Simulation summary

Within PBEsol ΔSCF on r2SCAN+rVV10 geometries, a C atom (in CH3O; bonded to 3 H and O) of reacted Hf(OMe)4 (split into C3H9HfO3 (on O and Si) and CH3O (on Si)) on amorphous SiO2 after drying, with 1.4 free OH/nm² and exposed, strained Si centers (coverage = 0.69/nm2) (remark: its lab check passed, but had no case like this; one small patch, and a learned potential made the glass; the surface is metastable, as it has a lower form; other products may be lower) is found to have a C 1s binding energy (referenced to the vacuum level of the adsorbate-free surface, calibrated to one measured line) of 291.82 eV.
Within r2SCAN ΔSCF on r2SCAN+rVV10 geometries, a C atom (bonded to 3 C and Ru; one of 3 alike) of intact adsorbed (2,4-dimethylpentadienyl)(ethylcyclopentadienyl)ruthenium on pristine Ru(0001) (coverage = 0.99/nm2) (remark: its lab check passed, but had no case like this; partly dissociated, with a bond stretched by over 18%) is found to have a C 1s core-level binding energy relative to EF (calibrated against one experimental peak) of 284.80 eV.